Calculated properties

HISS run on C_O-F complex near the a-Al2O3/a-InGaZnO4 interface, depth in a-InGaZnO4 = 1.2 Å, relative to interface 1 (remark: one site in one model; one charge is only metastable; the glass itself may hold the carrier; a nearby site is lower; a lower state of another sort isn't counted; includes a wider rearrangement of the stack; its depth differs with its charge; the same calculation in HSE06 missed its lab check) finished: Et − Ev (+3/-1), a-InGaZnO4 = 3.71 eV
hybrid DFT (HSE06) run on interstitial In near the interface of amorphous SiO2 on amorphous InGaZnO4 (model 2), 3.7 Å into the amorphous SiO2 from interface 2, bonded to 4 O at charge +3, bonded to 1 O at charge +1 (remark: one site in one model; a metastable level; includes a wider rearrangement of the stack; not converged with the cell's size; this method missed its lab check) finished: Et − Ev (+2/+1), a-InGaZnO4 = 2.04 eV, Ec − E(+2/+1), amorphous InGaZnO4 = 0.58 eV, Et − Ev (+2/+1), a-SiO2 = 2.97 eV, Ec − E(+2/+1), amorphous SiO2 = 4.50 eV
hybrid DFT (HSE06) run on Zn_Hf near the a-HfO2/a-InGaZnO4 interface, a-HfO2 side, 5.5 Å from interface 2, site with 7 O nearest neighbors (remark: one site in one model; a metastable level; this method missed its lab check) finished: Et − Ev (-1/-2), a-InGaZnO4 = 1.35 eV, Ec − E(-1/-2), amorphous InGaZnO4 = 1.28 eV, Et − Ev (-1/-2), a-HfO2 = 0.96 eV, Ec − E(-1/-2), amorphous HfO2 = 4.59 eV